Calculated properties

Compound	Symmetry	Case	Theory	Relative change in the (001) interplanar spacing [%]
Co2B (dicobalt boride)	I4/mcm, tetragonal	(001) in-plane biaxial strain of +1.6%	DFT (r2SCAN)	-1.593
Ta8Al	I4/mmm	-1% biaxial strain in the (001) plane	DFT (r2SCAN)	1.320
ZrS (zirconium monosulfide)	P4/nmm, tetragonal	(001) in-plane biaxial strain of -1%	DFT (r2SCAN)	1.106
AlGaBeSe4	I-4, tetragonal	(001) in-plane biaxial strain of +1.6%	hybrid DFT (HSE06)	-1.489
tetragonal barium tungstate	-	(001) in-plane biaxial strain of +1%	DFT (r2SCAN)	-1.010
TiGeO4	I-4m2, tetragonal	(001) in-plane biaxial strain of +1%	DFT (r2SCAN)	-1.114
InGa3P2Sb2	P-4m2	-2% biaxial strain in the (001) plane	hybrid DFT (HSE06)	1.792
RuCaO4	I4_1/a, tetragonal	(001) in-plane biaxial strain of -0.5%	hybrid DFT (HSE06)	0.430
ordered Cd0.25Zn0.75Te	P-4m2, tetragonal	(001) in-plane biaxial strain of +0.8%	DFT (r2SCAN)	-0.913
CaCo2Si2	I4/mmm	-1.2% biaxial strain in the (001) plane	DFT (r2SCAN)	0.995
ordered Cd0.8Zn0.2Se0.2Te0.8	I-4m2, tetragonal	(001) in-plane biaxial strain of -0.75%	hybrid DFT (HSE06)	0.945
Pb4CGe3	P-4m2	-3% biaxial strain in the (001) plane	DFT (r2SCAN)	3.518
SnCeO4	P4/mmm, tetragonal	(001) in-plane biaxial strain of -3%	hybrid DFT (HSE06)	1.465
Ni3Nb2Mg	P4/mmm, tetragonal	(001) in-plane biaxial strain of +0.8%	DFT (r2SCAN)	-0.832
ordered Cs0.25Rb0.5K0.25H	P4/mmm, tetragonal	(001) in-plane biaxial strain of -3%	hybrid DFT (HSE06)	1.158
CdY2Ag	P4/mmm	-1.2% biaxial strain in the (001) plane	DFT (r2SCAN)	1.906